| Compound | Symmetry | experimental value | Theory | Cell parameter a [Å] | c [Å] |
|---|---|---|---|---|---|
| HoB2 | P6/mmm | a = 3.281, c = 3.813 Å (AlB2 type, polycrystal, X-ray diffraction) | r2SCAN+rVV10 | 3.272 | 3.819 |